When TiNbSi$_{4}$ in C2/m, monoclinic (+1.5% biaxial strain in the (001) plane) is calculated with MGGAC, the average DOS within approximately ±0.4 eV of the Fermi level is 0.390 states/eV per atom.

When ordered Zr$_{0.5}$Ti$_{1.5}$B in P1, triclinic (P1 order with 46% unlike pairs) is calculated with OFR2, the average DOS within approximately ±0.4 eV of the Fermi level is 0.787 states/eV per atom.

We ran optB86b-vdW on NbPt$_{3}$S$_{3}$Se$_{5}$ in P3m1, trigonal and found that its average DOS within approximately ±0.4 eV of the Fermi level is 0.364 states/eV per atom.

We ran r2SCAN on HfZrTi2Si8 in Pm (-1.6% biaxial strain in the (100) plane) and found that its average DOS within approximately ±0.4 eV of the Fermi level is 0.263 states/eV per atom, its E$_{strain}$ is 6.775 meV atom⁻¹ and its average in-plane normal stress (+ tensile, − compressive) is -4.373 GPa.